First-principles data

Within ωB97M-V/SMD//B3LYP-D4, the aqueous cleavage of the Si-N bond of Si(NHSiH3)(OH)2-NHSiH3 (a cluster model of silicon nitride) by water (helped by H3PO4) (3 further explicit waters, etchant at 1 mol/L, associative path) (remark: this method missed its lab check; the change with temperature is unreliable; ωB97M-V's Si-N barriers are far below those from measured etch rates) is found to have a maximum Gibbs energy rise from the reactants or any on- or off-path minimum to a later transition state at 80 °C of 63.1 kJ/mol, a log10(k$_{Eyring}$/s⁻¹) per bond at 80 °C with 1 mol/L etchant of 3.5, a maximum Gibbs energy rise from the reactants or any on- or off-path minimum to a later transition state at 160 °C of 81.1 kJ/mol and a log10(k$_{Eyring}$/s⁻¹) per bond at 160 °C with 1 mol/L etchant of 3.2. Within DFT (LDA), zinc blende AlN with B on 2.08% of the cation sites (stress-free, one quasi-random Al47BN48 cell) (remark: not checked against measurements) is found to have an a-axis lattice parameter of 4.327 Å. Within DFT (r2SCAN), a Ga atom (neighbours O at 1.88, 1.88 and 1.88 Å; nearest metal Ga at 3.01 Å; 2.19 Å from the defect) with the most spin in its sphere at an O vacancy (charge +1; the missing O was bonded to 2 Ga and 1 Zn; nearest metals Ga at 1.8 Å, Zn at 2.1 Å, Ga at 2.2 Å, Zn at 2.8 Å and Ga at 3.2 Å) in amorphous oxide with a metal composition of In:Ga:Zn = 2:3:1 (remark: a learned potential made the glass; it may ionize in a larger cell; this form is never the stable one in HSE06) is found to have a s-orbital spin population in the atom's PAW sphere of 0.134 electrons, a p contribution to the atom's net spin in its projector augmented-wave (PAW) sphere of 0.092 electrons and a spin-up minus spin-down d occupation in the atom's PAW sphere of 0.005 electrons. Within r²SCAN+rVV10, an inhibitor layer of (dimethylamino)dimethyl(octyl)silane (bound by SiMe2(nOct)(NMe2) → SiC11H26N* + CH3*) on bare (110) face of tungsten (inhibitor coverage 0.7 nm⁻² (molecules), 1.48 nm² cell) (remark: this form may be reached only by further steps) is found to have a work function of 3.57 eV. Within PBE0-D3(BJ)//ωB97X-D3(BJ), the formation of NbF$_4$ and CH$_3$F from NbF$_5$ and CH$_3$ via gas-phase abstraction (remark: the same calculation in ωB97M-V missed its lab check on activation energies) is found to have a 298 K activation enthalpy for the doublet channel measured from the separated-reactant asymptote of 87.1 kJ/mol. Within LAK on r²SCAN geometries, an O atom (bonded to 1 Ga and 2 Zn; to 2 Ga and 2 Zn without the defect; 3.06 Å from the defect) at an O vacancy (charge +2; the missing O was bonded to 1 Ga and 3 Zn; nearest metals Zn at 2.1 Å, Zn at 2.6 Å, Zn at 2.7 Å, Ga at 2.9 Å and In at 3.5 Å) in amorphous InGaZnO4 (remark: such values missed their lab check; a learned potential made the glass) is found to have a ¹⁷O quadrupolar coupling constant C_Q of 4.34 MHz. gaseous MoF2Cl2 (name: dichlorodifluoromolybdenum) was studied in binary-encounter-Bethe (BEB) theory on Hartree-Fock orbitals with an ωB97M-V threshold (remark: not checked against measurements; Hartree-Fock's electronic state may differ from DFT's), where its peak electron-impact total ionization cross section (TICS) equals 11.3 Å² and its electron ionization (EI) cross-section peak energy equals 87 eV. In on Ga's site at the threading mixed (a+c) dislocation in GaN (P63mc) (Burgers vector 1/3⟨11-23⟩, line along [0001], glide plane (1-100), lowest core structure found, one defect per 10.4 Å of line) was studied in HSE06 on r²SCAN geometries (remark: not checked against measurements), where its most stable charge state at the dislocation core with the Fermi level at mid-gap equals 0.00 e and its most stable charge state in the bulk with the Fermi level at mid-gap equals 0.00 e. The reaction OH(surface) + HF(g) → F(surface) + H2O(g) on F-substituted 4H-SiC(0001):OH (initially one OH per top-layer Si, 12.2 OH nm⁻² replaced) (0.98 nm² supercell) was studied in rev-vdW-DF2//r²SCAN+rVV10 (remark: r2SCAN+rVV10 missed its lab check on metals; a rebuilt layer, which a real surface needn't reach; on the hexagonally stacked one of this polytype's two terraces; the starting surface has a lower form), where its integral reaction energy at this coverage, averaged from zero coverage equals -0.21 eV and its mean ΔE$_{rxn}$ from 9.2 nm⁻² up to this coverage equals -0.17 eV. Within ωB97M-V//ωB97X-D3(BJ), the reaction SiHBrI$_2$(g) → SiHI$_2$(g) + Br(g) (remark: not checked against measurements) is found to have a bond strength (BDE, 0 K) of 3.73 eV. Within harmonic transition-state theory on r²SCAN+rVV10//rev-vdW-DF2, COOH* dissociation into CO* and OH* on Ni(111) (remark: the same calculation in rev-vdW-DF2 missed its lab check on barriers) is found to have a decadic logarithm of the forward rate coefficient in s⁻¹ at 200 °C of 9.4, a decadic logarithm of the forward rate coefficient in s⁻¹ at 300 °C of 10.2, a decadic logarithm of the forward rate coefficient in s⁻¹ at 400 °C of 10.7 and a log10 of the reverse rate coefficient in s⁻¹ per surface site at 300 °C, for unit coverages of the reacting species of -0.9. HfCl4 adsorbed on a full inhibitor layer of aniline (bound by aniline + OH* → C6H6N* + H2O; 3.8 per nm²) on disordered RuO$_2$ layer on Ru(0001), with 3.8 OH per nm² (a model of ruthenium's native oxide) (surface cell area 1.57 nm², p = 10 Pa) was studied in transition-state theory on r²SCAN+rVV10 (remark: not checked against measurements; one patch of a glass that a learned potential made; with estimated vibrations), where its log₁₀ of the equilibrium fractional surface coverage of the undissociated molecule at 250 °C, reactions excluded equals -10.4. Within DFT (r2SCAN), substitutional cobalt in hafnium (Hf) (P6$_3$/mmc) (remark: not checked against measurements) is found to have an impurity formation energy of Co with μ_Co = E$_{bulk}$(Co) of 0.86 eV. Intact adsorbed TiCl4 on clean MgO(100) (surface concentration Γ = 0.71 nm⁻²) was studied in r²SCAN on r²SCAN+rVV10 geometries (remark: a bond of the surface opens), where its vacuum-level shift upon adsorption (vs. the adsorbate-free surface) equals 0.98 eV. An N atom (bonded to N, and to Ru of the surface) of intact adsorbed N2 on O-precovered Ru(0001) (0.25 ML, hcp sites, 2×2) (surface concentration Γ = 0.99 nm⁻²) was studied in r²SCAN on r²SCAN+rVV10 geometries, where its ground-state q$_{Bader}$(N) equals -0.49 e, its Bader charge of N with the core hole (hole charge included) equals -0.78 e and its adsorbate's uptake of Bader electrons in response to core ionisation (overstates the charge transfer) equals 0.92. Within PBEsol ΔSCF on r²SCAN+rVV10 geometries, a C atom (in C9H24HfN3; bonded to 2 H, N and C; one of 3 alike) of the adsorbed product of the step Ge-H* + Hf(NEtMe)4 → Ge-Hf(NEtMe)3* + HNEtMe on Ge(100)-(2×1), with one H on each dimer atom (coverage 0.78 per nm²) (remark: not checked against measurements; the product may have lower forms) is found to have a C 1s XPS peak shift in binding energy, referenced to C with bonds to 2 H, N and C in Hf(NEtMe)4 vapour of -0.23 eV. SiH$_4$ on am-Al$_2$O$_3$ with a surface OH concentration of 7.2×10¹⁴ cm⁻² (molecular adsorption, coverage 0.90 nm⁻²) was studied in r²SCAN+rVV10 (remark: one small patch, and a learned potential made the glass; the surface is metastable, as it has a lower form; a bond of the surface opens), where its total Bader charge summed over the adsorbate atoms, net of nuclear charge equals 0.00 e and its adsorption-induced change in vacuum level, ΔE$_{vac}$ equals 0.02 eV. The etch step (*Si)3Si(CH3) + HF(g) + HF(g) → (*Si)2SiF(CH3) + *SiH + HF(g) (HF breaking the Si-Si back bond, with a second HF as the proton's relay) on (111)-oriented Si with 100% of its top-layer atoms carrying one CH$_3$ apiece (cell area 1.15 nm²) was studied in rev-vdW-DF2//r²SCAN+rVV10 (remark: not checked against measurements; a better way to the gas may need less), where its E$_{des}$ of the gaseous product equals 0.29 eV. Within scalar-relativistic r²SCAN, the isolated neutral Se–Rb diatomic system (lowest-energy state found, with respect to the isolated atoms) (remark: not checked against measurements) is found to have an interaction energy at a separation of 2.2 Å of -0.262 eV and an interaction energy at a separation of 2.4 Å of -1.546 eV. the reaction Al(CH3CH(CH2)CH3)(N(CH3)2)* → Al(CH3CH(CH2)CH3)* + N(CH3)2* on Al-terminated Al3Ta(110) was studied in rev-vdW-DF2, where its d(Al–N) at the transition state for the bond being cleaved equals 2.95 Å, its ν‡ (magnitude of the imaginary frequency, fixed slab) equals 171 1/cm, its net Bader charge of the adsorbate at the transition state equals -0.60 e and its ZPE correction to E$_a$,fwd equals -0.03 eV. Within r²SCAN+rVV10, one H$_2$ molecule on free-standing single-layer graphene with one N-substituted nanopore (six C atoms of one ring removed, 6 edge C → N) (translocation transition state) (remark: the molecule can also react with the sheet) is found to have a COM distance from the sheet midplane of 0.02 Å, a centre-of-mass distance from the centre of the defect measured parallel to the sheet of 0.00 Å, an acute angle between the molecule's axis and the sheet's normal of 89 degrees, a Bader charge q of the molecule of -0.01 e, a shortest interatomic distance between the molecule's hydrogen and the sheet's nitrogen of 2.53 Å and a H-H bond length in the molecule of 0.740 Å. A Zn atom (bonded to 4 O at 1.90 to 2.10 Å) in a-GaZnO (Ga:Zn = 1:5) (undefected host, quenched structure no. 1) was studied in HSE06 on r²SCAN geometries (remark: such values missed their lab check; a learned potential made the glass), where its electric quadrupole interaction constant C_Q(⁶⁷Zn) equals 38.5 MHz. Within hybrid DFT (HSE06), polar o-Hf$_{0.5}$Zr$_{0.5}$O$_2$ co-doped on the cation sublattice with Ca (6.25%) and Nb (12.5%) (σ = 0, Hf$_{13}$Zr$_{13}$Nb$_4$Ca$_2$O$_{64}$ SQS (one configuration), monodomain, direction 1 = longest axis, direction 3 = +P defined from the fluorite structure) (remark: not checked against measurements) is found to have a second-order elastic constant C44 of 83 GPa, a second-order elastic constant C55 of 72 GPa and a second-order elastic constant C66 of 115 GPa. An ordered monolayer of the thiol C12H26S (R-SH → RS* + ½ H2, R = dodecyl) on bare TiN(100) (3.2 molecules per nm², 2 per cell) was studied in optB88-vdW on rev-vdW-DF2 geometries (remark: not checked against measurements), where its energy change per molecule on reaction of the gas with the uncoated surface (negative if energy is released) equals -2.56 eV. Within harmonic transition-state theory on RPBE//rev-vdW-DF2, the reaction Ir(CH3C(O)CHC(CH2)O)(acac)2* → Ir(acac)2* + CH3C(O)CHC(CH2)O* on Al/Ir-terminated IrAl(110) (acac: acetylacetonate) (remark: the barrier may be far too high, as the path may not begin at the reactant's lowest pose; only an estimate, as no saddle converged) is found to have a decadic logarithm of the forward rate coefficient in s⁻¹ at 200 °C of 13.0, a decadic logarithm of the forward rate coefficient in s⁻¹ at 300 °C of 13.1, a decadic logarithm of the forward rate coefficient in s⁻¹ at 400 °C of 13.1 and a log10 of the reverse rate coefficient in s⁻¹ per surface site at 300 °C, for unit coverages of the reacting species of -0.6. H interstitial in an amorphous Ga-Zn mixed oxide (Ga:Zn = 1:1 by moles of metal) (charge state -1, H bonded to Zn (1.68 Å) and Ga (1.80 Å), closest O 2.51 Å away from H) was studied in DFT (r2SCAN) (remark: a learned potential made the glass; this method's wavenumbers just missed their lab check), where its top harmonic frequency among the H vibrations equals 1431 1/cm and its Bader net charge on hydrogen equals -0.46 e. Within r²SCAN-D4//ωB97X-D3(BJ), the gas-phase negative-ion formation process TaCl + e⁻ → Cl⁻ + Ta (remark: not checked against measurements; a ground state's spin is unsure; an atom's spin-orbit lowering may be too small) is found to have a 0 K thermochemical threshold energy of 0.87 eV. Within LDA on r²SCAN+rVV10 geometries, a free-standing (011) film of 4 cation layers cut from polar orthorhombic (Pca21) ZrO2 (polar axis c, 1×2 cell, with 1 × (O²⁻ added on the positive face and O²⁻ taken off on the negative face) per 76 Å² cell, faces named by its polarization as cut) (remark: not checked against measurements; the film left that phase as it relaxed, and what it became depends on the search; rough, as the bare film leaves this phase) is found to have a ΔE per added surface charge pair vs. the bare slab (ΔE < 0 is favorable) of 2.171 eV. [Ni(C$_2$H$_4$NO$_2$)(H$_2$O)$_4$]+ in water (octahedral, triplet, ligand bound by 1 amine N and 1 carboxyl O; ligand, in any protonation state: glycinate) was studied in ωB97M-V/SMD//B3LYP-D4 with no outer waters, where its WBI(Ni–O_carboxyl) equals 0.20, its Wiberg bond index (WBI) for Ni–N(amine) equals 0.23 and its Ni–OH2 Wiberg bond index equals 0.15. Within DFT (r2SCAN), missing O atom near the interface of amorphous HfO$_2$ with amorphous InGa$_3$Zn$_2$O$_8$ (2.6 Å into the amorphous InGa3Zn2O8 from interface 2, total charge +2, reaction: H in the O vacancy + H on a nearby anion → the vacancy + H2) (remark: one path at one site in one model; the reactants have a lower arrangement; not checked against measurements) is found to have a forward energy barrier of 0.50 eV and a reaction energy, ΔE of 0.28 eV. hydrogen ad-atom on a free-standing MoSi$_2$N$_4$ sheet one layer thick was studied in hybrid DFT (HSE06) (remark: depends on the cell's size; not checked against measurements), where its binding energy of the free neutral atom to the sheet (positive if bound) equals 0.44 eV. Within LAK on r²SCAN geometries, an In atom (bonded to 6 O; 3.79 Å from the defect) at an O vacancy (charge 0; the missing O was bonded to 1 In, 1 Ga and 1 Zn; nearest metals Ga at 1.5 Å, Zn at 1.6 Å, In at 2.1 Å, In at 3.2 Å and In at 3.4 Å) in amorphous In-Ga-Zn oxide (In:Ga:Zn = 4:2:3) (remark: such values missed their lab check, which had only other elements; a learned potential made the glass) is found to have a ¹¹⁵In C_Q of 134 MHz.